Within r2SCAN+rVV10, Na8Au3 (R-3m) is found to have a B0 of 24 GPa. NbMo2C2 (R-3m) was studied in r2SCAN, where its B0 equals 290 GPa.